orthorhombic AuCoHfLa (space group Amm2, No. 38) | GGA-PBEsol | mean atomic volume: 20.3 Å^3/atom
orthorhombic Mo2WSi6 (space group C222, No. 21), ε_biax = -1.5% in the (010) plane | SevenNet-0 (machine-learned potential) | mean atomic volume: 13.5 Å^3/atom